First-principles data

At the r2SCAN+rVV10 level, MnMo5 in Cmmm (remark: not the ground state) shows an average DOS within approximately ±0.2 eV of the Fermi level of 0.726 states/eV per atom, a spin polarization near E$_F$ of 44.66 % and a maximum atom-resolved spin moment of 3.257 μ_B.
According to r2SCAN+SOC, AuAg4 in I4/m has an average DOS within approximately ±0.2 eV of the Fermi level of 0.253 states/eV per atom.